DFT (r2SCAN) run on tetragonal ZrCd2Sb (I-4m2, tetragonal) finished: C13 = 56.28 GPa, C33 = 146.7 GPa, C44 = 35.63 GPa, Poisson's ratio from the Hill-averaged bulk and shear moduli = 0.302, longitudinal sound speed in the polycrystalline material = 4.106 km/s, speed of sound (shear waves, polycrystal) = 2.185 km/s
DFT (r2SCAN) run on rhombohedral MgHf2C (R3m, rhombohedral) finished: C13 = 33.34 GPa, C33 = 187.0 GPa, C44 = 13.01 GPa, Poisson's ratio from the Hill-averaged bulk and shear moduli = 0.345
DFT (r2SCAN) run on hexagonal LiTaTe2 (P6_3/mmc, hexagonal) finished: C13 = 32.54 GPa, C33 = 81.03 GPa, C44 = 33.48 GPa, Poisson's ratio from the Hill-averaged bulk and shear moduli = 0.231, longitudinal sound speed in the polycrystalline material = 3.602 km/s, speed of sound (shear waves, polycrystal) = 2.129 km/s
DFT-PBEsol run on PbHOBr (P63mc) finished: C13 = 29.74 GPa, C33 = 68.76 GPa, C44 = 11.15 GPa, Poisson's ratio from the Hill-averaged bulk and shear moduli = 0.368, longitudinal sound speed in the polycrystalline material = 2.981 km/s, speed of sound (shear waves, polycrystal) = 1.363 km/s